Ba 3d core electrons in four-layer hexagonal barium ruthenium trioxide (reference: barium, in space group 229) was studied in r2SCAN, where its core-electron binding energy (CEBE) measured from the Fermi level equals 779.46 eV, its XPS chemical shift equals -1.04 eV, its core-level shift in the initial-state approximation equals -2.44 eV and its screening correction to the initial-state core-level shift equals 1.40 eV. Within HSE06, Al 2p3/2 core electrons in MoAlB MAB phase is found to have a core-electron binding energy (CEBE) measured from the Fermi level of 72.77 eV. The B 1s core level of V2B3 (Cmcm) (reference: ZrB2, in space group 191) was studied in r2SCAN, where its core-electron binding energy (CEBE) measured from the Fermi level equals 187.84 eV, its XPS chemical shift equals -0.06 eV, its core-level shift in the initial-state approximation equals -0.02 eV and its screening correction to the initial-state core-level shift equals -0.05 eV. Within r2SCAN, Fe 2p core electrons in CsCl-type FeCo (reference: LaFePO, in space group 129) is found to have a core-electron binding energy (CEBE) measured from the Fermi level of 707.96 eV, a XPS chemical shift of 1.16 eV, a core-level shift in the initial-state approximation of 1.05 eV and a screening correction to the initial-state core-level shift of 0.11 eV. Within r2SCAN, Si 2p core electrons in monoclinic Ge1 Si1 Ti1 (C2/c) (reference: silicon, in space group 227) is found to have a core-electron binding energy (CEBE) measured from the Fermi level of 98.81 eV, a XPS chemical shift of 0.02 eV, a core-level shift in the initial-state approximation of 0.47 eV and a screening correction to the initial-state core-level shift of -0.44 eV. Ir 4f core electrons in cubic Ca4 Ir6 O19 (I23) (reference: iridium, in space group 225) was studied in r2SCAN, where its core-electron binding energy (CEBE) measured from the Fermi level equals 61.59 eV, its XPS chemical shift equals 0.79 eV, its core-level shift in the initial-state approximation equals 0.95 eV and its screening correction to the initial-state core-level shift equals -0.16 eV. Fe 2p core electrons in Heusler Co<sub>2</sub>FeGe (Fm-3m) (reference: LaFePO, in space group 129) was studied in r2SCAN, where its core-electron binding energy (CEBE) measured from the Fermi level equals 707.87 eV, its XPS chemical shift equals 1.07 eV, its core-level shift in the initial-state approximation equals 1.25 eV and its screening correction to the initial-state core-level shift equals -0.18 eV. Ge 3d5/2 core electrons in triclinic Ge1 Si7 Ti4 (P-1) was studied in HSE06, where its core-electron binding energy (CEBE) measured from the Fermi level equals 29.26 eV. The Si 2p core level of α-MoSi2 (I4/mmm) (reference: silicon, in space group 227) was studied in r2SCAN, where its core-electron binding energy (CEBE) measured from the Fermi level equals 99.42 eV, its XPS chemical shift equals 0.63 eV, its core-level shift in the initial-state approximation equals 0.92 eV and its screening correction to the initial-state core-level shift equals -0.28 eV. The Ni 2p core level of L12 MnNi3 (Pm-3m) (reference: NiAl, in space group 221) was studied in r2SCAN, where its core-electron binding energy (CEBE) measured from the Fermi level equals 852.28 eV, its XPS chemical shift equals -0.52 eV, its core-level shift in the initial-state approximation equals -0.09 eV and its screening correction to the initial-state core-level shift equals -0.43 eV. Within r2SCAN, the Hf 4f core level of ScHfCo2Al4 (Amm2) (reference: hafnium, in space group 194) is found to have a core-electron binding energy (CEBE) measured from the Fermi level of 14.46 eV, a XPS chemical shift of 0.26 eV, a core-level shift in the initial-state approximation of 0.18 eV and a screening correction to the initial-state core-level shift of 0.08 eV. Sr 3d core electrons in CrB-type strontium monogermanide (reference: strontium, in space group 225) was studied in r2SCAN, where its core-electron binding energy (CEBE) measured from the Fermi level equals 133.45 eV, its XPS chemical shift equals -0.75 eV, its core-level shift in the initial-state approximation equals -0.84 eV and its screening correction to the initial-state core-level shift equals 0.09 eV.